DFT results

| compound | case | theory | remark | shortest lattice parameter of the pseudocubic cell [Å] | intermediate pseudocubic lattice constant [Å] | longest pseudocubic lattice parameter [Å] |
|---|---|---|---|---|---|---|
| germanium-doped Hf₀.₅Zr₀.₅O₂, monoclinic P21/c polymorph, 6.25% cation-site doping | clamped to the polar phase's (001) plane at +3% biaxial strain, in its own lowest orientation, one quasi-random Hf15Zr15Ge2O64 cell | r²SCAN+rVV10 | not checked against measurements | 5.063 | 5.168 | 5.436 |